Simulation summary

* gas-phase reaction Al(OiPr)3 + H2O → Al(OH)(OiPr)2 + iPrOH: PBE0-D3(BJ) magnitude of the transition state's imaginary frequency 1042 cm-1, O-H distance in the transition state (breaking bond) 1.209 Å, Al-O distance in the transition state (breaking bond) 1.834 Å, O-H distance in the transition state (forming bond) 1.237 Å, Al-O distance in the transition state (forming bond) 1.867 Å
* clean RuAl(110), F atom (in CF; bonded to C) of reacted CF3 (split into CF (on Ru) and 2 × F (on Al and Ru)), coverage 1.00 per nm²: r2SCAN on r2SCAN+rVV10 geometries (remark: other products may be lower) Bader charge of F (ground state) -0.66 e, Bader charge of F (with the core hole, counting its charge) 0.01 e, adsorbate's gain of Bader electrons with the core hole (which overstates the charge transfer) 0.89
* 4H-CSi (space group P63mc), Cu interstitial, with the pure elements as reservoirs: rev-vdW-DF2 with HSE06 band edges (remark: a lower state may be missing; not checked against measurements) formation energy with Fermi level in mid gap 4.87 eV, most stable charge with Fermi level in mid gap 1 e
* α-cristobalite SiO2 cut along the (101) plane and hydroxylated to 4.9 Q³ Si–OH groups per nm², etch step (*O)3Si(CH3) + HCl(g) → (*O)3SiCl + CH4(g) (HCl replacing CH3), 1.63 nm² cell: transition-state theory on r2SCAN+rVV10 (remark: this method missed its lab check on barriers) log10 of the rate of crossing the barrier in s⁻¹ (from the gas at 1 Torr, per free site, 25 °C) -24.6, log10 of the rate of crossing the barrier in s⁻¹ (from the gas at 1 Torr, per free site, 250 °C) -12.8, log10 of the rate of crossing the barrier in s⁻¹ (from the gas at 1 Torr, per free site, 600 °C) -6.5, log10 of the rate constant of crossing the barrier in s⁻¹ (from the adsorbed state, 25 °C) -20.8, log10 of the rate constant of crossing the barrier in s⁻¹ (from the adsorbed state, 250 °C) -6.5, log10 of the rate constant of crossing the barrier in s⁻¹ (from the adsorbed state, 600 °C) 1.1
* the gas-phase reaction P(iPr)3 → PH(iPr)2 + propene: CCSD(T)//PBE0-D3(BJ) (remark: not checked against measurements) activation enthalpy at 298 K (one step) 297.3 kJ/mol
* amorphous InGaZnO4 of low density (5.24 g/cm³), O atom (bonded to 1 Ga and 3 Zn; 2.94 Å from the defect) at an O vacancy holding one H (charge +1; as H on metal; the missing O was bonded to 1 In, 1 Ga and 1 Zn; nearest metals Zn at 1.8 Å, In at 2.0 Å, Ga at 2.8 Å, Zn at 3.0 Å and Zn at 3.3 Å): DFT (r2SCAN) (remark: not checked against measurements; a learned potential made the glass; the structure isn't a minimum in HSE06; without the cell's charged background, about 0.2 eV higher per unit of positive charge; with the core hole its sign may differ) initial-state O 1s binding-energy shift (relative to its element's mean in the defect-free film) 0.47 eV, initial-state O 1s binding-energy shift (relative to the same atom without the defect) 0.07 eV
* the reaction Ru(hfac)2(CO)2* + O* → Ru(CF3C(O)CC(CF3)O)(hfac)(CO)2* + OH* on Ru(0001), hfac: hexafluoroacetylacetonate: harmonic transition-state theory on RPBE//rev-vdW-DF2 log10 of the forward rate constant in s⁻¹ (200 °C, per site at unit coverages) -2.3, log10 of the forward rate constant in s⁻¹ (300 °C, per site at unit coverages) 0.5, log10 of the forward rate constant in s⁻¹ (400 °C, per site at unit coverages) 2.6, log10 of the backward rate constant in s⁻¹ (300 °C, per site at unit coverages) -1.8
* Si(100)-(2×1):H with one H on each dimer atom, etch step H2O2(g) → H2O (near the surface, with no covalent bond to it) + O (on its neighbour Si and a further Si), with the surface's Si-Si parted (the first reaction of H2O2 near the Ge-Si back bond of (*Si)2(*SiH)GeH; Ge in place of the reacting Si atom), 1.18 nm² cell: r2SCAN+rVV10 O-O distance at the transition state (a bond that the reaction breaks) 1.75 Å, lower bound on the transition state's imaginary frequency 380 cm-1
* OH-terminated disordered RuO2 layer on Ru(0001) at 3.8 OH/nm², modelling native ruthenium oxide, reaction O-H* + HfCl4 → O-HfCl3* + HCl at a full inhibitor layer of acetylacetone (enol) (bound by Hacac + OH* → C5H7O2* + H2O; 2.5 per nm²), 1.57 nm² cell, gas at 10 Pa: transition-state theory on optB88-vdW//r2SCAN+rVV10 (remark: not checked against measurements; from a constrained structure, not a true saddle; its electronic state is in doubt; one patch of a glass that a learned potential made; the true top may be higher; with estimated vibrations) log10 of the net rate per site in s⁻¹, ignoring competing reactions (150 °C) 4.1, log10 of the net rate per site in s⁻¹, ignoring competing reactions (250 °C) 4.1, log10 of the net rate per site in s⁻¹, ignoring competing reactions (350 °C) 4.1
* wurtzite Al0.67Sc0.33N doped with 8.33% B on the cation sites, (0001) film at 0% biaxial strain, one quasi-random Al28Sc16B4N48 cell: DFT-PBEsol (remark: the same calculation in r2SCAN+rVV10 missed its lab check) optical permittivity perpendicular to c 5.59, optical permittivity along c 5.90
* free-standing (001) slab of polar orthorhombic (Pca21) HfO2 with 3 cation layers, polar axis c, bare: r2SCAN on r2SCAN+rVV10 geometries (remark: not checked against measurements; it may have no barrier to the lower form; only metastable) vacuum level at the polarization's positive face minus that at its negative face -2.64 eV
* C2H5 adsorbed on the Rh(111) surface: rev-vdW-DF2 net Bader charge on the adsorbate -0.07 e, work function change on adsorption (one adsorbate per 1.01 nm²) -0.39 eV, highest harmonic wavenumber of the adsorbate 2974 cm-1
* HfCl4 adsorbed on fluorinated wurtzite ZnO(10-10), with 11.9 F per nm², coverage 0.75 per nm², reacted: split into HfCl3 (on F, O and Zn) and Cl (on Zn), 1 Hf-Cl bond opened: RPBE-D3//r2SCAN+rVV10 (remark: not checked against measurements; the surface is metastable, as it has a lower form; other products may be lower) reactive adsorption energy from the gas (negative if exothermic) -1.62 eV
* gas-phase electron-impact dissociative ionization e + RuCl2Br → RuClBr⁺ + Cl + 2e: r2SCAN-D4//ωB97X-D3(BJ) (remark: not checked against measurements) thermochemical threshold energy at 0 K 12.09 eV
* the reaction SiH3CH2CHCH2* → CH2CHCH2* + SiH3* on Si-terminated IrSi(011) (axes b < a < c): rev-vdW-DF2 (remark: it probably has a faster way to split) C-Si distance in the transition state (breaking bond) 2.31 Å, magnitude of the transition state's imaginary frequency (rigid slab) 498 cm-1, net Bader charge on the adsorbate in the transition state -0.60 e, zero-point correction to the forward barrier -0.09 eV
* the gas-phase dissociative electron attachment e⁻ + ZrS → Zr + S⁻: B2GP-PLYP-D3(BJ)//ωB97X-D3(BJ) (remark: not checked against measurements; a ground state's spin is unsure; an atom's spin-orbit lowering may be too small) thermochemical threshold energy at 0 K 3.65 eV
* SiH3Br(ads) → SiH3(ads) + Br(ads) on TiSi2(111) (C54 phase, Si termination, Si precoverage 17.6 nm⁻²), 1.36 nm² cell: r2SCAN+rVV10//rev-vdW-DF2 (remark: the same calculation in rev-vdW-DF2 missed its lab check on clean surfaces' barriers; the surface itself rearranges; the layer rearranges into a lower form than its reference; the layer has a lower arrangement that the search missed; counts from the reactant's rearranged layer; the search may have missed a lower arrangement of the layer) activation barrier from the adsorbed reactant 0.29 eV, reverse activation barrier from the separately adsorbed products 1.88 eV
* Cu native-oxide surrogate, Cu2O(100) with 5.6 bridging OH per square nanometer, MoCl5 adsorbed on a full inhibitor layer of bis(dimethylamino)dimethylsilane (bound by SiMe2(NMe2)2 + H* → SiC4H12N* + C2H7N; 1.4 per nm²), less one molecule per cell,, 1.43 nm² cell: optB88-vdW//r2SCAN+rVV10 (remark: not checked against measurements) molecular adsorption energy (negative if bound) -2.48 eV
* wurtzite ZnO doped with 16.7% Be on the cation sites, stress-free, one quasi-random Zn40Be8O48 cell: DFT (LDA) (remark: not checked against measurements) lattice constant a 3.097 Å, lattice constant c 5.011 Å
* solid Ta(NMe2)4Cl, molecular crystal, space group P21/c, 4 formula units per primitive cell: rev-vdW-DF2 mean Ta-Cl bond length 2.513 Å, mean Ta-N bond length 1.999 Å, shortest intermolecular Cl-H contact 2.67 Å, shortest intermolecular H-H contact 2.14 Å, shortest intermolecular C-H contact 2.88 Å
* monoclinic O2Zr, N atom occupying an O lattice site adjacent to a H interstitial, charge -1, spin 1/2, on the O site with 3 Zr at a mean 2.09 Å, about C1 symmetry, nucleus: Zr with 7 O at 2.03 to 2.28 Å, 3.35 Å from the atom with the most spin: PBEsol on HSE06 geometries (remark: this charge is never the stable one) net spin on the atom (in its Voronoi cell) 0.056 electrons
* isolated Ru adatom on the bare TaC(100) surface, unreacted with the surface: r2SCAN+rVV10 (remark: this method missed its lab check) binding energy against the free atom (positive if bound) 4.61 eV
* gas-phase dissociative electron attachment e⁻ + Me2S2 → SMe⁻ + SMe, parent molecule: dimethyl disulfide: r2SCAN-D4//ωB97X-D3(BJ) (remark: not checked against measurements) thermochemical threshold energy at 0 K 0.93 eV
* R-type MoSe2 homobilayer midway between the AbA BcB and AbA CaC registries, at +4% biaxial strain, sites lettered from the bottom, anions in capitals: optB86b-vdW (remark: not checked against measurements; sensitive to the choice of valence shells) energy relative to AbA BcB stacking 20.18 meV per unit cell, interlayer spacing between the facing atomic planes 3.213 Å
* H/Ge(100), coverage 7.8 H nm⁻², adsorbed on the clean p(2×2) buckled-dimer reconstruction, 1.28 nm² cell: RPBE//r2SCAN+rVV10 (remark: a rebuilt layer, which a real surface needn't reach; r2SCAN+rVV10 missed its lab check on level shifts) shift of the vacuum level from the unmodified surface (against the potential deep in the slab) -0.08 eV
* amorphous SiOCN with 11 at.% H (Si40O40N18C10H14 model), one Kr atom, at one cell's lowest site, centred 2.87 Å from the nearest atom of the undisturbed glass, closest contact Kr to H 2.88 Å, at rest: r2SCAN+rVV10 (remark: the glass is a bond-switching model) Bader charge of Kr 0.01 e, largest displacement of an atom of the glass 0.02 Å, strain energy of the glass 0.00 eV
* α-Al2O3, native O interstitial adjacent to a native O interstitial, charge +1, spin 1/2, about C1 symmetry, nucleus: Al with 6 O at 1.77 to 2.16 Å, 2.85 Å from the atom with the most spin: hybrid DFT (HSE06) quadrupole coupling eQVzz/h of ²⁷Al -10.5 MHz, field-gradient asymmetry η 0.70, net spin on the atom (in its Voronoi cell) 0.002 electrons, net s spin on the atom (in its PAW sphere) -0.001 electrons, net d spin on the atom (in its PAW sphere) 0.001 electrons
* HfSi2 (space group Cmcm), native Si interstitial: RPBE + transition-state theory with r2SCAN vibrations (remark: the same calculation in r2SCAN missed its lab check on diffusion in compounds) log10 of the defect's own diffusion coefficient in cm²/s at 300 °C (along b) -11.3
* wurtzite GaN with Zn on 4.17% of the cation sites and Zr on 4.17% of the cation sites, stress-free, one quasi-random Ga44Zn2Zr2N48 cell: DFT-PBEsol (remark: not checked against measurements) static permittivity perpendicular to c (at fixed strain) 10.53, static permittivity along c (at fixed strain) 11.92
* ReO3Me adsorbed on bare Cu(111), coverage 1.14 per nm², intact: rev-vdW-DF2 shortest bond from adsorbate Re to surface Cu 2.62 Å
* exchange reaction MoO2Cl2(g) + AlH3(g) → MoH(O)2Cl(g) + AlH2Cl(g): transition-state theory with Eckart tunneling on r2SCAN-D4//ωB97X-D3(BJ) (remark: not checked against measurements; in ωB97M-V at 300 °C it's limited by collisions, so only an upper bound; overstated, as the saddle lies below the reactants) log10 of the rate constant in cm³ molecule⁻¹ s⁻¹ (100 °C, high-pressure limit) -9.4, log10 of the rate constant in cm³ molecule⁻¹ s⁻¹ (200 °C, high-pressure limit) -9.4, log10 of the rate constant in cm³ molecule⁻¹ s⁻¹ (300 °C, high-pressure limit) -9.5, log10 of the rate constant in cm³ molecule⁻¹ s⁻¹ (400 °C, high-pressure limit) -9.9
* CH2CC(ads) → CHCC(ads) + H(ads) on the W(110) surface: r2SCAN+rVV10//rev-vdW-DF2 (remark: not checked against measurements) reaction energy (each species adsorbed separately) -0.48 eV